DFT-r2SCAN run on YNiRhGa2 [P4/nmm] finished: yttrium 4d density of states at the Fermi energy per eV per yttrium atom = 0.72, nickel 3d density of states at the Fermi energy per eV per nickel atom = 0.47, rhodium 4d density of states at the Fermi energy per eV per rhodium atom = 0.27, gallium 4s density of states at the Fermi energy per eV per gallium atom = 0.034, gallium 4p density of states at the Fermi energy per eV per gallium atom = 0.40